Compound & Symmetry & System & Theory & Remark & Result \\
\hline
tetragonal GaAlSb₂ & No. 115 & Wᵢ defect, alloy with an ordered atomic arrangement & r²SCAN+rVV10 with HSE06 band edges & a lower state may be missing; such peaks were too low in GaN & emission peak if radiative (electron capture at charge +1) 0.50 eV \\
WS₂ & - & S knock-on, 2H phase, one run with a 24.8 eV PKA bonded to 3 W atoms, 150-atom cell at 0 K, r2SCAN+rVV10 lattice constants, PKA launched ~3° off [101̄0] and 65° from the vector to a bonded neighbour, aimed 1.4 Å wide of the W atom 3.7 Å in front & r²SCAN molecular dynamics & may be off, as a trajectory didn't conserve energy well & distance of the struck atom from its site (at 442.53 fs) 5.59 Å; distance of the struck atom from its site (at 664.55 fs) 5.75 Å; distance of the struck atom from its site (at 994.27 fs) 5.91 Å \\
GeSe in the amorphous state & - & one He atom, at one cell's bottleneck, in a ring of 11 Ge and 5 Se atoms, centred 2.15 Å from the nearest atom of the undisturbed glass, closest contact He to Se 2.54 Å & transition-state theory on r²SCAN+rVV10 & not checked against measurements; a learned potential made the glass; uncertain by an order of magnitude or more; a real film may be far more permeable & log10 of the permeability in mol/(m s Pa) (that cell's, dilute gas, 25 °C) -24.7; log10 of the permeability in mol/(m s Pa) (that cell's, dilute gas, 200 °C) -20.5; log10 of the permeability in mol/(m s Pa) (that cell's, dilute gas, 400 °C) -18.4 \\
diffusion of the interstitial H along the coincidence interface of Al-terminated θ-CuAl2(001) with Ta-terminated WC-type TaN(0001) & - & commensurate 3:15 interface supercell, rotated 15°, TaN strained 0.1%/-3.7% & r²SCAN & this method missed its lab check; an idealized interface & migration barrier (along [010]) 0.67 eV; migration barrier (along [-100]) 0.67 eV; migration barrier in the easiest direction minus the bulk's 0.57 eV; migration barrier in the easiest direction minus the bulk's, plus the segregation energy 0.22 eV \\
Si vacancy near the interface of Hf₀.₅Zr₀.₅O₂/SiO₂ on (001)-oriented Si & - & in Si, 7.2 Å from interface 1 (upper Si(001) face in contact with SiO₂), site coordinated by 4 Si & HISS & one site in one model; a nearby site is lower; a lower state of another sort isn't counted; the defect moves or rebonds away from this site; the same calculation in HSE06 missed its lab check & effective correlation energy U (charge 0) 0.13 eV; effective correlation energy U (charge -1) 0.65 eV \\
4H-SiC & P63mc & Be on Si's site next to P on Si's site, 4H polytype, charge 0, C1 symmetry, local vibrational mode: the 3rd highest of 3, mainly a stretch of C-Be, in a phonon gap & r²SCAN & its lab check passed, but had no case like this & harmonic wavenumber 673 cm-1; harmonic wavenumber (¹³C in place of ¹²C at a C 1.78 Å from the defect's P) 660 cm-1 \\
interstitial hydrogen near the Al₂O₃/Si(001) heterointerface & - & 0.8 Å into the Si from interface 1, the upper (001) face of Si against Al2O3, bonded to 1 O at charge +1, bonded to 1 Si at charge -1 & HISS & one site in one model; shallow levels aren't counted; its depth differs with its charge & stable charge across the gap of Si 1 e \\
a-Ga-Zn-O (cation ratio Ga:Zn = 1:2) & - & O atom (neighbours Ga at 1.83 Å (which has 4 O), Ga at 1.95 Å (5 O), Zn at 2.14 Å (4 O), Zn at 2.37 Å (5 O); 2.97 Å from the defect) at an O vacancy (charge +2; the missing O was bonded to 2 Ga and 1 Zn; nearest metals Zn at 2.8 Å, Ga at 2.9 Å, Ga at 3.0 Å, Zn at 3.0 Å and Ga at 3.3 Å), smeared by 1 eV, energy axis anchored to the peak position measured for ZnO & r²SCAN with half a core hole & not checked against measurements; a learned potential made the glass; includes a lasting rearrangement of the glass & peak cross-section of the O K-edge absorption (1st of 3 peaks) 1.34 Mb; peak cross-section of the O K-edge absorption (2nd of 3 peaks) 0.57 Mb; peak cross-section of the O K-edge absorption (3rd of 3 peaks) 0.60 Mb \\
bare, unpassivated (1̄11) surface of the monoclinic polymorph of HfO₂ & - & N atom (bonded to 3 C, and to Hf of the surface) of intact adsorbed NMe3, adsorbate coverage of 0.76 per nm² & r²SCAN on r²SCAN+rVV10 geometries & - & Bader charge of N (ground state) -1.14 e; Bader charge of N (with the core hole, counting its charge) -1.15 e; adsorbate's gain of Bader electrons with the core hole (which overstates the charge transfer) 0.17 \\
HfZrO4 & Pc & Rh on Hf's site, net spin 1 μB at charge -2 and 0 μB at charge -3, in a metastable form at charge -2 & HSE06 + one-dimensional multiphonon theory & depends on where the coupling is taken; such values missed their lab check badly, and real capture can be far faster & direct multiphonon capture cross-section at 300 K (electron capture at charge -2) 1.5e-19 cm²; direct multiphonon capture cross-section at 150 K (electron capture at charge -2) 5.1e-21 cm²; direct multiphonon capture cross-section at 450 K (electron capture at charge -2) 9.7e-19 cm²; direct multiphonon capture coefficient at 300 K (electron capture at charge -2) 1.3e-12 cm³/s; activation energy of the capture cross-section near 300 K (electron capture at charge -2) 0.12 eV \\
the aqueous cleavage of the Ge-Ge bond of Ge(OGeH3)3-GeH3 (a cluster model of germanium under its native oxide) by HF2⁻ & - & 3 further explicit waters, etchant at 1 mol/L, associative path & ωB97M-V/SMD//B3LYP-D4 & this method missed its lab check; rough, as its top isn't a saddle; ωB97M-V's barriers for Ge and SiGe are far above those from measured etch rates & Gibbs energy barrier at 25 °C (largest rise from the reactants or any minimum reached first) 138.9 kJ/mol; log10 of the Eyring rate per bond in s⁻¹ (25 °C, 1 mol/L of etchant) -11.5; log10 of the second-order Eyring rate constant per bond in L mol⁻¹ s⁻¹ (25 °C, dilute limit) -11.5 \\
bixbyite In2O3 & Ia-3 & Au on In's site, S6-symmetric In site, neutral & PBEsol (partly with r²SCAN force constants) + T-matrix and Boltzmann transport & the same calculation in r2SCAN missed its lab check & lattice thermal conductivity at 300 K (1e17 defects/cm³) 12.8 W/(m K); lattice thermal conductivity at 300 K (1e18 defects/cm³) 12.8 W/(m K); lattice thermal conductivity at 300 K (1e19 defects/cm³) 12.6 W/(m K); lattice thermal conductivity at 300 K (1e20 defects/cm³) 11.3 W/(m K); lattice thermal conductivity at 300 K (1e21 defects/cm³) 7.20 W/(m K) \\
Ni(PF3) adsorbed on Ni-terminated δ-Ni2Si(100) (axes b < a < c) precovered with 8.6 SiCl per nm² & - & 1.05 nm² cell & rev-vdW-DF2 & the layer rearranges into a higher form than its reference, and a lower one may exist; the layer has a lower arrangement that the search missed & net Bader charge on the adsorbate 0.05 e; work function change on adsorption 0.04 eV; highest harmonic wavenumber of the adsorbate 855 cm-1 \\
clean GaN(101̄0) slab & - & C atom (bonded to H, N and C; one of 2 alike) of intact adsorbed pyridine, adsorbate coverage of 1.01 per nm² & r²SCAN on r²SCAN+rVV10 geometries & less sure, as electrons probably drifted into a level that the hole pulls down & Bader charge of C (with the core hole, counting its charge) -0.70 e; adsorbate's gain of Bader electrons with the core hole (which overstates the charge transfer) 0.20 \\
reaction Si₃H₈* → SiH₃SiH₂* + SiH₃* on Si-terminated NbSi₂(101̄2) whose surface already holds 3.9 N(CH₃)₂ per nm² & - & 1.53 nm² of surface per periodic cell & harmonic transition-state theory on r²SCAN+rVV10//rev-vdW-DF2 & the same calculation in rev-vdW-DF2 missed its lab check on clean surfaces' barriers; an adsorbed state may be short-lived; it may split as it lands; the surface itself rearranges; the layer rearranges into a higher form than its reference, and a lower one may exist; only an estimate, as no saddle converged & log10 of the forward rate constant in s⁻¹ (200 °C) 4.4; log10 of the forward rate constant in s⁻¹ (300 °C) 5.1; log10 of the forward rate constant in s⁻¹ (400 °C) 5.6 \\
monoclinic ZrO₂ & No. 14 & Pt_Zr defect, total magnetization (μB): 1 for q = -1, 0 for q = -2, metastable minimum for q = -1 & DD-r²SCAN & one charge is never the lowest (negative U) & transition level above valence band (-1/-2) 2.67 eV; transition level below conduction band (-1/-2) 3.34 eV \\
reaction Cu(hfac)2* + H* → Cu(hfac)* + Hhfac* on Cu(111) & - & Hhfac: hexafluoroacetylacetone (enol), hfac: hexafluoroacetylacetonate & RPBE//rev-vdW-DF2 & this method puts whole depositions too far uphill & reaction energy (each species adsorbed separately) -0.54 eV \\
InAlP2 & P-4m2 & interstitial Mg & r²SCAN & - & distance from the Mg atom to its nearest neighbour, P (charge +2) 2.43 Å \\
amorphous Ga-Zn oxide (Ga:Zn = 5:1) & - & O atom (bonded to 3 Ga; 2.83 Å from the defect) at an O vacancy holding two H (charge +2; as one H on metal and a hydroxyl; the missing O was bonded to 3 Ga; nearest metals Ga at 1.8 Å, Ga at 1.8 Å, Ga at 2.5 Å, Ga at 3.3 Å and Ga at 3.4 Å) & LAK on r²SCAN geometries & such values missed their lab check; a learned potential made the glass & quadrupole coupling C_Q of ¹⁷O 5.95 MHz \\
gaseous GeN & - & name: germanium mononitride & binary-encounter-Bethe (BEB) theory on G0W0 levels//ωB97X-D3(BJ) & this method missed its lab check & peak total electron-impact ionization cross section 5.71 Å² \\
Ta2C & P-3m1 & F trapped at a vacancy of C & r²SCAN+rVV10 on rescaled r²SCAN geometries & not checked against measurements & log10 of the vacancies per host atom needed to trap half of the F (100 °C) -15.6; log10 of the vacancies per host atom needed to trap half of the F (400 °C) -9.1; log10 of the vacancies per host atom needed to trap half of the F (800 °C) -6.2 \\
uncovered (111) face of iridium & - & gain peak (mostly the C-H stretch of CH3 bonded to N) in the infrared difference spectrum (after less before, reacting groups only, field normal to the surface, 20 cm-1 line width) of the step Ti(NMe2)4 → Ti(NMe2)3* + NMe2*, cell covering 1.0 square nanometres & r²SCAN+rVV10 & not checked against measurements; the product may have lower forms & infrared intensity gained (per cell, as that of one line of the same height) 67 km/mol \\
cleavage of the Zr–O bond by HCl in water for the Zr(OH)F₂-OZr(OH)₃ cluster model of ZrO₂ & - & pathway with the new ligand coordinating to the metal first, 3 additional explicit waters, preformed etchant complex at 1 mol/L & PBE0-D3(BJ)/SMD//B3LYP-D4 & this method missed its lab check; includes the metal's uptake of water; the metal may hold too few waters; forms with a further bridge, which can be much lower, were left out & Gibbs energy of the reactant complex relative to the separated reactants (25 °C) -82.7 kJ/mol; Gibbs energy of the first transition state relative to the separated reactants (Zr-Cl forms, 25 °C) -62.0 kJ/mol; Gibbs energy of the intermediate relative to the separated reactants (with the bond whole and a new group other than water on the metal, 25 °C) -99.3 kJ/mol; Gibbs energy of the second transition state relative to the separated reactants (Zr-O breaks, 25 °C) -52.7 kJ/mol; Gibbs energy of the product complex relative to the separated reactants (25 °C) -70.0 kJ/mol \\
regular Si–O bond near the interface in a HfO₂/SiO₂/Si(110) stack & - & 1.0 Å into the amorphous SiO2 from interface 1, the upper (110) face of Si against SiO2, total charge 0, reaction: among the atoms of Si-O + HF, a step that breaks O-H and F-H and forms O-H, Si-F, O-Hf and Si-F & HSE & one path at one site in one model; a more direct path may be much lower; an end point may not be fully relaxed; not checked against measurements & energy of the transition state relative to the neutral site alone and HF in the gas 1.00 eV \\
an extra N atom in amorphous W2C & - & mean over cells, most stable site half filled in equilibrium with ideal N2 gas & PBEsol on rescaled r²SCAN geometries & not checked against measurements; a most stable site has a host atom moved to another place, and a lower one may have been missed; a learned potential made the glass & log10 of the gas pressure in bar (25 °C) -35.2; log10 of the gas pressure in bar (100 °C) -26.3; log10 of the gas pressure in bar (400 °C) -10.5 \\
adsorbed CH₃CH₂CH₂N(CH₃)CH₃ on Al-terminated Ni₂Al₃(101̄1) & - & - & rev-vdW-DF2 & this method missed its lab check & adsorption energy (negative if bound) -1.14 eV; formation energy (against CH4(g), NH3(g) and H2(g)) 2.70 eV \\
clean NbN(100) surface after uptake of 7.7 H atoms/nm² & - & simulation cell with a 0.78 nm² cross-section parallel to the surface & rev-vdW-DF2//r²SCAN+rVV10 & a rebuilt layer, which a real surface needn't reach & work function 3.31 eV; change in work function from the unmodified surface -0.25 eV \\
α-Al₂O₃ & - & nearest-neighbor Ca_Al–F_O pair, most stable geometry for each charge state & HSE & not checked against measurements & change in formation energy at a hydrostatic volume change of -1.5% (charge 0) 307 meV; change in formation energy at a hydrostatic volume change of +1.5% (charge 0) -304 meV; change in formation energy at -2% biaxial strain in the (001) plane (charge 0) 764 meV; change in formation energy at +2% biaxial strain in the (001) plane (charge 0) -759 meV; change in formation energy at -1% strain under uniaxial stress along [100] in the most favourable orientation (charge 0) 106 meV; change in formation energy at +1% strain under uniaxial stress along [100] in the most favourable orientation (charge 0) -154 meV \\
a-In-Ga-O (cation ratio In:Ga = 1:2) & - & In atom (bonded to 6 O; 3.63 Å from the defect) at interstitial H (charge -1; as H on metal; nearest metals In at 1.9 Å, In at 2.0 Å, Ga at 3.2 Å, Ga at 3.2 Å and In at 3.5 Å) & HSE06 on r²SCAN geometries & such values missed their lab check, which had only other elements; a learned potential made the glass; usually not the lowest form at this charge; includes a lasting rearrangement of the glass & quadrupole coupling C_Q of ¹¹⁵In -175 MHz \\
gaseous Cu(hfac)2 & - & name: bis(hexafluoroacetylacetonato)copper & r²SCAN-D4//ωB97X-D3(BJ) & not checked against measurements; the double hybrid and the other functionals disagree & vertical electron affinity 2.09 eV \\
the reaction 3 MoI4(g) + 2 SiH3N(CH3)2(g) → Mo3Si(s) + SiI4(g) + 2 CH3NCH2(g) + 8 HI(g) & - & - & r²SCAN+rVV10//rev-vdW-DF2 & this method missed its lab check, putting depositions too far uphill & electronic reaction energy 3.03 eV; reaction free energy with each gas at 1 bar (200 °C) -1.02 eV; reaction free energy with each gas at 1 bar (300 °C) -1.72 eV; reaction free energy with each gas at 1 bar (400 °C) -2.43 eV \\
Si–C bond cleavage by aqueous F⁻ in the low-k organosilicate cluster model Si(OH)₃-CH₃ & - & microsolvated with 1 extra H2O, 1 mol·L⁻¹ etchant, associative (via adduct) & DLPNO-CCSD(T)/CBS//B3LYP-D4 plus ωB97M-V/SMD solvation & this method missed its lab check; with so few waters the separated reactants lie too high, so the etchant seems too reactive & Gibbs energy of the reactant complex relative to the separated reactants (25 °C) -10.6 kJ/mol; Gibbs energy of the first transition state relative to the separated reactants (Si-F forms, 25 °C) 14.6 kJ/mol; Gibbs energy of the intermediate relative to the separated reactants (adduct, 25 °C) 5.9 kJ/mol; Gibbs energy of the second transition state relative to the separated reactants (Si-C breaks and 2 H transfers, 25 °C) 122.8 kJ/mol; Gibbs energy of the product complex relative to the separated reactants (25 °C) -100.7 kJ/mol \\